First-principles data

## near-interface V_Si at SiO2/relaxed Si0.25Ge0.75(001), distance into Si0.25Ge0.75 from interface 1: 8.0 Å, first coordination shell of 3 Ge and 1 Si
HSE06 results
remark: one site in one model; one charge is only metastable; includes a wider rearrangement of the stack; not converged with the cell's size; this method missed its lab check
transition level above valence band of amorphous SiO2 (-3/-4): 5.51 eV
transition level below conduction band of amorphous SiO2 (-3/-4): 1.96 eV

## oxygen at an interstitial site near the junction of orthorhombic-phase Hf0.5Zr0.5O2(100) and amorphous SiO2, 0.4 Å into the orthorhombic Hf0.5Zr0.5O2 from interface 2, bonded to 1 Hf + 1 Si + 1 Zr at charge +2, bonded to 1 Hf + 1 Si + 1 Zr at charge -2
HSE06 results
remark: one site in one model; the defect moves or rebonds away from this site; this method missed its lab check
transition level above valence band of amorphous SiO2 (0/-2): 2.87 eV
transition level below conduction band of amorphous SiO2 (0/-2): 4.60 eV